First-principles data

Task: estimate the r2SCAN meta-GGA result for BaGa2Ge2 [#164].
Answer: states at the Fermi level per eV per atom of its element (Ba 5d) 0.11, states at the Fermi level per eV per atom of its element (Ga 4s) 0.049, states at the Fermi level per eV per atom of its element (Ga 4p) 0.061, states at the Fermi level per eV per atom of its element (Ge 4s) 0.015 and states at the Fermi level per eV per atom of its element (Ge 4p) 0.18

Q: What does r2SCAN meta-GGA give for La2Au3Sn6 [#107]?
A: The volume is 26.0 Å³/atom.

Q: What does r2SCAN meta-GGA give for Ni5CuZn3 [#189]?
A: The mean Bader basin volume (Ni) is 11.6 Å³, the mean Bader basin volume (Cu) is 11.3 Å³ and the mean Bader basin volume (Zn) is 11.1 Å³.

Task: estimate the r2SCAN meta-GGA result for Zr5Mn4Fe [#123] (remark: metallic, and in good metals electrons carry most of the heat).
Answer: bulk over shear modulus 2.53, longitudinal sound speed 4.33 km/s, transverse sound speed 2.20 km/s, mean sound speed 2.47 km/s, Debye temperature 277 K and minimum lattice thermal conductivity 0.69 W/(m K)

Task: estimate the r2SCAN meta-GGA result for CsAm(SO4)2 [#147].
Answer: mean Bader charge (Cs) 0.93 e, mean Bader charge (Am) 2.29 e, mean Bader charge (S) 4.09 e and mean Bader charge (O) -1.43 e

Q: What does r2SCAN meta-GGA give for LaGaF6 [R-3m]?
A: The distance to the next valence band is 0.49 eV.

Q: What does r2SCAN meta-GGA give for La3Zn3Ga2 [#63] (remark: metallic, and in good metals electrons carry most of the heat)?
A: The bulk over shear modulus is 1.73, the longitudinal sound speed is 3.81 km/s, the transverse sound speed is 2.18 km/s, the mean sound speed is 2.42 km/s, the Debye temperature is 251 K and the minimum lattice thermal conductivity is 0.55 W/(m K).

Q: What does r2SCAN+U shifted to the HSE06 gap give for NiGaO3 [#2]?
A: The refractive index at 589 nm (at 60° from b) is 2.42, the refractive index at 589 nm (at 12° from c) is 3.04 and the refractive index at 589 nm (at 31° from a) is 3.12.

Q: What does r2SCAN meta-GGA give for V2RhIr [Amm2]?
A: The unscreened plasma energy of free electrons is 3.41 eV, the least unscreened plasma energy over polarisations is 2.87 eV, the lowest plasmon is 11.01 eV, the sunlight absorbed by an opaque piece is 38 %, the daylight through a 10 nm film is 9 % and the width of hyperbolic range is 0.00 eV.

Task: estimate the r2SCAN meta-GGA result for Ti2Ni2Cu2GaAl [#115].
Answer: shear modulus 64.2 GPa, Young's modulus 171 GPa, Poisson ratio 0.33, density 7.06 g/cm³, hydrostatic bulk modulus 167 GPa and universal anisotropy index 2.4

Q: What does r2SCAN meta-GGA give for Mg5CuIn4 [#123]?
A: The electrons per atom (filled shells, Cu 3d) is 9.9, the band centre from the Fermi level (filled shells, Cu 3d) is -3.27 eV, the electrons per atom (filled shells, In 5s) is 1.4, the band centre from the Fermi level (filled shells, In 5s) is -5.46 eV, the electrons per atom (filled shells, In 5p) is 2.8 and the band centre from the Fermi level (filled shells, In 5p) is -3.05 eV.

Q: What does r2SCAN meta-GGA give for HfTaCr [#74]?
A: The interband ε2 (3 eV) is 15 and the interband ε2 (5 eV) is 9.6.

Q: What does r2SCAN meta-GGA give for SrMgInGe2 [#119]?
A: The electrons per atom (filled shells, Ge 4p) is 3.4 and the band centre from the Fermi level (filled shells, Ge 4p) is -2.75 eV.

Q: What does r2SCAN meta-GGA give for Ti3RuTe6 [#148]?
A: The electrons per atom (filled shells, Ti 3d) is 2.9, the band centre from the Fermi level (filled shells, Ti 3d) is -2.30 eV, the electrons per atom (filled shells, Ru 4d) is 7.5, the band centre from the Fermi level (filled shells, Ru 4d) is -2.51 eV, the electrons per atom (filled shells, Te 5s) is 1.8 and the band centre from the Fermi level (filled shells, Te 5s) is -11.85 eV.

Task: estimate the r2SCAN meta-GGA result for YSc2Ag [#62].
Answer: permittivity at 633 nm (ε1) -4.0 and permittivity at 633 nm (ε2) 18

Task: estimate the r2SCAN+rVV10 result for Ba2MgAs2 [#72].
Answer: volume 31.7 Å³/atom